Ca2TiSiO6 (space group Fm-3m), +4.5% biaxial strain in the (001) plane, other dimensions held; r2SCAN; average nearest-neighbor distance ⟨dNN⟩ 2.004 Å; shortest O–neighbor distance in the first coordination shell 1.771 Å; distance from oxygen to the furthest atom in its first coordination sphere 2.017 Å
Sr3As4 (space group Fdd2, #43), keeping the Sr3P4 lattice; r2SCAN; average nearest-neighbor distance ⟨dNN⟩ 2.719 Å; average first-shell bond length around the As site 2.469 Å